{"formula": "interstitial O atom in the vicinity of the a-HfO2/a-InGa3Zn2O8 interface", "case": "2.5 Å into amorphous HfO2 from interface 1, bonded to 2 Hf + 1 O at charge +2 and to 3 Hf + 1 Zn at charge -2", "xc": "r²SCAN", "remark": "one site in one model; shallow levels aren't counted; includes a wider rearrangement of the stack; the defect moves or rebonds away from this site; its depth differs with its charge", "stable charge with the Fermi level at the VBM of amorphous InGa3Zn2O8 [e]": 2, "stable charge with the Fermi level at the CBM of amorphous InGa3Zn2O8 [e]": -2}
{"formula": "Cu(100), with half a layer of Cl in fourfold hollows (c(2×2))", "case": "recoil ejection of Cu from the surface, kick along the outward normal to the Cu atom, which has 8 Cu-Cu and 2 Cu-Cl bonds to the surface and lies 1.66 Å below the highest atom, 1.01 nm² cell at 0 K, one trajectory after a recoil of 6.634 eV", "xc": "r2SCAN molecular dynamics", "angle of its flight from the normal (as the CuCl2 comes clear) [degrees]": 0, "kinetic energy of its lateral motion (as the CuCl2 comes clear) [eV]": 0.00, "kinetic energy of its rotation and vibration (as the CuCl2 comes clear) [eV]": 1.63, "kinetic energy of the slab (as the CuCl2 comes clear) [eV]": 0.19, "largest displacement in the slab (as the CuCl2 comes clear) [Å]": 0.42}
{"formula": "HF-induced Si-Cl cleavage in Si(SiH3)3-Cl (halogen-etched Si cluster model, aqueous)", "case": "6 additional explicit water molecules, 1 M etchant, associative mechanism", "xc": "ωB97M-V/SMD//B3LYP-D4", "remark": "this method missed its lab check; the change with temperature is unreliable; rough, as its top isn't a saddle", "Gibbs energy barrier at 80 °C (largest rise from the reactants or any minimum reached first) [kJ/mol]": 40.4, "log10 of the Eyring rate per bond in s⁻¹ (80 °C, 1 mol/L of etchant)": 6.9}
{"formula": "gas-phase ligand exchange MoHCp(CO)3 + Zn(C2H5)2 → Mo(C2H5)Cp(CO)3 + ZnH(C2H5)", "xc": "PBE0-D3(BJ)//ωB97X-D3(BJ)", "remark": "not checked against measurements; a lower saddle may exist", "activation enthalpy at 298 K (from separated reactants, singlet path) [kJ/mol]": 180.9}
{"formula": "wurtzite AlN", "sg": "P63mc, hexagonal", "case": "Al-site Hf paired with N-site O, charge +1, spin 1/2, about C1 symmetry, nucleus: Hf with 3 N at 1.99 to 2.10 Å and 1 O at 2.13 Å, part of the defect and with the most spin", "xc": "HSE06", "remark": "hardly checked against measurements for such a metal; the orbital term is left out, and may be large; the isotropic part lacks core polarization", "principal ¹⁷⁷Hf hyperfine value (smallest in size) [MHz]": 154, "principal ¹⁷⁷Hf hyperfine value (middle in size) [MHz]": 164, "principal ¹⁷⁷Hf hyperfine value (largest in size) [MHz]": 239}
{"formula": "NH2/NH-terminated β-Si3N4(0001) (6.0 NH2 nm⁻², 6.0 NH nm⁻²)", "case": "band of the scissor of NH2 bonded to Si (3 modes per cell) at the reacting site after the step N-H* + SiMe3(NMe2) → N-SiMe2(NMe2)* + CH4, computational cell 1.5 nm² in area", "xc": "PBEsol", "remark": "not checked against measurements; the product may have lower forms; rough, from few k-points", "infrared intensity (per cell, summed over both in-plane directions) [km/mol]": 17}
{"formula": "corundum (Al2O3)", "case": "O-site F paired with Al-site Y, charge state -1", "xc": "r²SCAN", "remark": "such values missed their lab check", "initial-state O 1s binding-energy shift from the perfect crystal (one atom 3.1 Å from the defect's centre, the 2nd highest in value of 3 sorts there) [eV]": -0.48, "initial-state O 1s binding-energy shift from the perfect crystal (one atom 3.1 Å from the defect's centre, the highest in value of 3 sorts there) [eV]": -0.31, "initial-state O 1s binding-energy shift from the perfect crystal (one atom 3.2 Å from the defect's centre, the lower in value of 2 sorts there) [eV]": -0.92, "initial-state O 1s binding-energy shift from the perfect crystal (one atom 3.2 Å from the defect's centre, the higher in value of 2 sorts there) [eV]": -0.49, "initial-state O 1s binding-energy shift from the perfect crystal (one atom 3.4 Å from the defect's centre) [eV]": -0.74}
{"formula": "amorphous In-Ga oxide (In:Ga = 1:2)", "case": "Ga atom (bonded to 4 O at 1.81 to 1.91 Å) (the lower in coupling of 2 such), defect-free, quenched sample 4", "xc": "r²SCAN", "remark": "such values missed their lab check; a learned potential made the glass", "quadrupole coupling C_Q of ⁷¹Ga [MHz]": -18.0, "field-gradient asymmetry η": 0.59}
{"formula": "zinc blende InSb", "case": "In-site Li, chemical potentials referenced to the elemental phases", "xc": "rev-vdW-DF2 with HSE06 band edges", "remark": "an unsure finite-size correction; not checked against measurements", "formation energy with Fermi level in mid gap [eV]": 0.48, "most stable charge with Fermi level in mid gap [e]": -2}
{"formula": "RhCl(PF3)2 adsorbed on Rh(211) with an Si precoverage of 4.5 nm⁻²", "case": "slab area 1.78 × 10⁻¹⁴ cm² per cell", "xc": "rev-vdW-DF2", "remark": "this method missed its lab check on clean surfaces; a bond is so stretched that an adsorbate may be little more than its pieces; it may split as it lands; an adsorbed state may be short-lived", "change in adsorption energy from the clean surface (positive if weaker) [eV]": 0.05}
{"formula": "unsupported 8-cation-layer (011) slab cleaved from ferroelectric o-HfO2 (Pca21)", "case": "polar axis c, Δn(O²⁻) = +1 at the positive face and −1 at the negative face per 37 Å² cell", "xc": "HSE06 on r2SCAN+rVV10 geometries", "remark": "not checked against measurements; includes the effect of the field from its faces' net charge; the bare film is only metastable; it may have no barrier to the lower form; only metastable", "energy change from the bare film (per pair of charges put on the faces, negative if favorable) [eV]": 0.182}
{"formula": "gas-phase ion-pair formation e⁻ + BCl2(StBu) → BCl2⁻ + StBu⁺ (rearranged) + e⁻", "xc": "CCSD(T)//ωB97X-D3(BJ)", "remark": "not checked against measurements", "thermochemical threshold energy at 0 K [eV]": 9.43}
{"formula": "Mn/Au(111) (single adatom)", "xc": "PBEsol", "remark": "the same calculation in r2SCAN+rVV10 missed its lab check on metal adatoms", "adsorption energy from the free atom (negative if bound) [eV]": -3.041}
{"formula": "reaction Zr(N(CH3)2)2(Cp)* → Zr(N(CH3)2)(Cp)* + N(CH3)2* on Al-terminated D023-ZrAl3(110)", "xc": "r2SCAN+rVV10//rev-vdW-DF2", "remark": "this method puts whole depositions too far uphill", "reaction energy (each species adsorbed separately) [eV]": -0.81}
{"formula": "Cl on O's site in amorphous In-Ga-Zn oxide (In:Ga:Zn = 3:2:1)", "case": "mean over sites", "xc": "HSE06 (relaxed in HSE06)", "remark": "a learned potential made the glass; not checked against measurements; some of the neutral vacancies are shallow in r2SCAN, and may ionise in a larger cell", "Fermi level, counted upwards from the conduction band minimum, at which the ion takes two electrons and parts into a neutral O vacancy and a distant ion (charge +1) [eV]": 0.63}
{"formula": "clean GaN(10-10) surface", "case": "reaction SiH4(g) → SiH3* + H* (dissociative adsorption; SiH3 goes to the N atom and H to the Ga atom) at two top atoms that face each other across a trough (bare Ga and bare N), slab model with a 1.32 nm² lateral cell", "xc": "r2SCAN+rVV10", "zero-point correction to the adsorption energy before reaction [eV]": 0.05, "zero-point correction to the reaction energy (from the separated reactants to the product) [eV]": 0.05}
{"formula": "amorphous multicomponent oxide with In, Ga and Zn cations in a mole ratio of 1:3:6", "case": "O atom (bonded to 4 Zn at 1.94 to 2.03 Å), pristine, quenched model 6", "xc": "r²SCAN", "remark": "such values missed their lab check; a learned potential made the glass", "quadrupole coupling C_Q of ¹⁷O [MHz]": -3.07, "field-gradient asymmetry η": 0.52}
{"formula": "gas-phase abstraction from Al(C2H5)3 by atomic oxygen to form Al(CH3CH)(C2H5)2 and OH", "xc": "r2SCAN-D4//ωB97X-D3(BJ)", "remark": "the same calculation in ωB97M-V missed its lab check on activation energies; the saddle lies below the separated products", "activation enthalpy at 298 K (from separated reactants, triplet path) [kJ/mol]": -203.5}
{"formula": "hexagonal La2O3", "sg": "P-3m1", "case": "Si on La's site next to interstitial H, charge -2, C1 symmetry, local vibrational mode: the 3rd highest of 5", "xc": "HSE06 at r2SCAN's lattice", "remark": "the structure may be metastable in r2SCAN", "harmonic wavenumber [cm-1]": 814}
{"formula": "Se-site-doped 2H-MoSe2 (P63/mmc) with an atomic ratio Sb/(Se + Sb) of 2.08% (6.7×10²⁰ cm⁻³)", "case": "layered bulk crystal, periodic neutral dopants, pristine r2SCAN+rVV10 cell, no SOC", "xc": "TASK on r2SCAN+rVV10 geometries", "remark": "not checked against measurements", "shift of the valence band edge on doping (aligned at the host's cores) [eV]": 0.071, "spectral weight kept by the valence band edge [%]": 96, "share of the valence band edge on Sb [%]": 3.0, "shift of the conduction band edge on doping (aligned at the host's cores) [eV]": 0.014, "spectral weight kept by the conduction band edge [%]": 97, "share of the conduction band edge on Sb [%]": 0.3}
{"formula": "In-Ga-O in the amorphous phase (In:Ga at. ratio 2:1)", "case": "O atom (bonded to 3 In and 1 Ga at 1.97 to 2.32 Å), pristine, quenched model 5", "xc": "HSE06 on r2SCAN geometries", "remark": "such values missed their lab check; a learned potential made the glass", "quadrupole coupling C_Q of ¹⁷O [MHz]": 1.76}
{"formula": "HF-assisted H2O2 oxidation of the Si-Si bond of the Si model cluster SiH(SiH3)(OH)-SiH3 in aqueous solution", "case": "3 additional explicit waters, 1 M preassociated etchant, alternative (not the lowest) path, multistep oxidation", "xc": "ωB97M-V/C-PCM//B3LYP-D4", "remark": "this method missed its lab check", "Gibbs energy barrier at 25 °C (largest rise from the reactants or any minimum reached first) [kJ/mol]": 113.6}
{"formula": "CoAl", "sg": "Pm-3m, cubic", "case": "uniaxial strain ⊥ (100), zero transverse strain", "xc": "r²SCAN", "remark": "run without spin, though a magnetic state lies lower at the highest stress; past the first instability in r2SCAN", "shortest Co-Al distance (among the unstrained crystal's neighbours, at the highest stress) [Å]": 2.98, "longest Co-Al distance (among the unstrained crystal's neighbours, at the highest stress) [Å]": 2.98}
{"formula": "amorphous InGaZnO4 generated with a cooling rate of 270 K/ps", "case": "random O atom, no defects", "xc": "LAK with a full core hole on r2SCAN geometries", "remark": "such values missed their lab check; a learned potential made the glass", "centroid of the O K-edge absorption (over 528 to 548 eV, with 1 eV broadening, calibrated to ZnO's measured peak, mean over the 5 sites where it's bonded to 3 In and 1 Zn) [eV]": 538.17, "centroid of the O K-edge absorption (over 528 to 548 eV, with 1 eV broadening, calibrated to ZnO's measured peak, mean over the 5 sites where it's bonded to 1 In and 2 Ga) [eV]": 538.53, "centroid of the O K-edge absorption (over 528 to 548 eV, with 1 eV broadening, calibrated to ZnO's measured peak, mean over the 6 sites where it's bonded to 1 In, 1 Ga and 1 Zn) [eV]": 538.47, "centroid of the O K-edge absorption (over 528 to 548 eV, with 1 eV broadening, calibrated to ZnO's measured peak, mean over the 7 sites where it's bonded to 1 In, 1 Ga and 2 Zn) [eV]": 538.53, "centroid of the O K-edge absorption (over 528 to 548 eV, with 1 eV broadening, calibrated to ZnO's measured peak, mean over the 5 sites where it's bonded to 1 In and 3 Zn) [eV]": 538.47}